First-principles data

According to transition-state theory on rev-vdW-DF2//r2SCAN+rVV10 (no better than guessing on published processes), the initial uptake of HfI4 after the inhibitor pyridine (100 Pa; a full layer wherever it stays) on bare Cu(111) versus amorphous HfO2 with 6.7 OH per nm² (precursor at 10 Pa) (remark: this method missed its lab check on sticking probabilities; first steps on ideal surfaces, not a film's selectivity; one patch of a glass that a learned potential made; this approach missed its lab check on selectivity; uptake on Cu(111) is rough; uptake on HfO2 may be too high) has a log10 of the uptake rate on Cu(111) over that on HfO2 (150 °C) of 0.0, a log10 of the uptake rate on Cu(111) over that on HfO2 (250 °C) of 0.0 and a log10 of the uptake rate on Cu(111) over that on HfO2 (350 °C) of -0.9.